Calculated properties

Pt(CH₃)₂(cod)(g) + Zn(C₂H₅)₂(g) → Pt(C₂H₅)(CH₃)(cod)(g) + Zn(C₂H₅)(CH₃)(g), cod: 1,5-cyclooctadiene; PBE0-D3(BJ)//ωB97X-D3(BJ) (remark: not checked against measurements); H(products) − H(reactants) at 298 K: -10.7 kJ/mol
ZrO₂:Lu (Pca2₁, 6.25% cation-site substitution, 1.56% of O sites vacant for charge balance), (111) film, biaxial strain ε = +2%, one Zr₃₀Lu₂O₆₃ quasirandom cell, lowest-lying unconstrained +P to −P path found, 32 f.u.; DFT-LDA (remark: not checked against measurements); transition-state energy for polarization switching, relative to the initial polar state: 11.9 meV per formula unit
Hf₀.₅Zr₀.₅O₂:Sr (Pca2₁, 6.25% cation-site substitution, 3.12% of O sites vacant for charge balance), epitaxial constraint: polar phase (001), biaxial strain 0%, orientation of lowest energy for this phase, 1 SQS, Hf₁₅Zr₁₅Sr₂O₆₂; r²SCAN+rVV10; ECN of Sr: 6.2; mean bond length around Sr: 2.452 Å; ECN of Hf: 6.6; mean bond length around Hf: 2.126 Å; ECN of Zr: 6.4; mean bond length around Zr: 2.138 Å
m-HfO₂, In incorporated on the Hf sublattice complexed with Nb incorporated on the Hf sublattice, charge 0, atom: Nb with 7 O at 1.88 to 2.27 Å, part of the defect; r2SCAN meta-GGA; Nb Bader charge q (ground state): 2.82 e